Simulation summary

CeEuAu2 (P2_1/m, No. 11) by r²SCAN -> Eu 4f electron count per atom (filled states) 6.9, band center ε_4f − EF of occupied Eu states -0.40 eV, Au 5d electron count per atom (filled states) 9.6, band center ε_5d − EF of occupied Au states -4.96 eV
Sc2VInN (P4/mmm) by r²SCAN -> colour parameter L* 77, colour parameter a* -3, CIELAB yellow-blue coordinate b* 8, CIELAB chroma 9
NaAg2OsBr8 (P2/m) by r²SCAN+rVV10 -> magnitude of the spin contribution to the osmium magnetic moment in the presence of SOC 1.21 μ_B
Nb3VRu2 (Cmmm, No. 65) by r²SCAN -> unscreened free-electron (Drude) plasma energy 4.40 eV, unscreened plasma energy (minimum over polarisation directions) 3.98 eV, lowest-energy plasmon 10.67 eV, solar absorptance αs (opaque) 36 %, VLT (10 nm film) 12 %, hyperbolic window width 0.00 eV
Mg6IrZn12 (R-3) by r²SCAN -> Ir 5d electron count per atom (filled states) 8.7, band center ε_5d − EF of occupied Ir states -2.92 eV, Zn 3d electron count per atom (filled states) 10, band center ε_3d − EF of occupied Zn states -7.68 eV
Sr2NiPd3Sb4 (P-4m2, No. 115) by r²SCAN -> electric field gradient Vzz at Sr 1.30 ×10²¹ V/m², EFG asymmetry (Sr) 0.13, Sr NQCC (absolute value) 9.59 MHz, highest pure quadrupole resonance frequency of strontium 1.60 MHz, electric field gradient Vzz at Ni -1.03 ×10²¹ V/m², EFG asymmetry (Ni) 0.00
strontium tellurite (P2_1/c, No. 14) by HSE -> calculated band gap 4.99 eV
Ba8RhIn2 (C2/m, No. 12) by r²SCAN -> Bader partial charge averaged over Ba sites 0.83 e, Bader partial charge averaged over Rh sites -2.28 e, Bader partial charge averaged over In sites -2.19 e
FeSO3·3H2O (P21/c) by r²SCAN+U+rVV10 -> largest spin magnetic moment in an atom-centered sphere 3.46 μ_B, splitting between spin-up and spin-down bands averaged over the top 1 eV of filled states 0.008 eV, average spin splitting in the lowest 1 eV of unoccupied states 0.005 eV, E(best non-AM order) − E(best AM order) 0.0 meV per magnetic atom
PtAu5 (C2/m, No. 12) by r²SCAN -> shortest Pt–Au distance 2.84 Å, shortest Au–Au distance 2.86 Å
RbLaO2 (R-3m, No. 166) by r²SCAN -> me* (∥ ab) 0.74 m_0, effective mass of electrons along the crystallographic c axis 0.64 m_0
VMnPd3 (C2/c, No. 15) by r²SCAN -> plasma frequency ωp 2.36 eV, vF,rms 2.38 ×10⁵ m/s, ρ0λ product 23.7 ×10⁻¹⁶ Ω m², lowest Drude plasma frequency 2.09 eV, plasma frequency along the direction where it is highest 2.75 eV, product of resistivity and electron mean free path along the most favourable axis 19.8 ×10⁻¹⁶ Ω m²
BaSr3Ni (I4mm, No. 107) by r²SCAN+rVV10 -> Bader volume averaged over Ba sites 45.1 Å^3, Bader volume averaged over Sr sites 42.0 Å^3, Bader volume averaged over Ni sites 53.9 Å^3
orthorhombic AgTaO3 (Cmcm) by r²SCAN -> Bader partial charge averaged over Ag sites 0.72 e, Bader partial charge averaged over Ta sites 3.06 e, Bader partial charge averaged over O sites -1.26 e
YSiBr (P-3m1, No. 164) by r²SCAN+rVV10 -> ΔHf -1.38 eV/atom
BaMgPtZn2 (Imm2, No. 44) by r²SCAN -> interband ε2 at 0.5 eV 82, interband ε2 at 0.75 eV 71, interband ε2 at 1 eV 49, interband ε2 at 1.25 eV 29, interband ε2 at 1.5 eV 20, interband ε2 at 2 eV 10